DFT results

compound  symmetry  system  theory  formation energy [eV]
tetragonal Ca8As5Se  I-4  neutral C_i center, 28-atom cell, from the pure elements  PET-OMAD-S (machine-learned potential)  2.73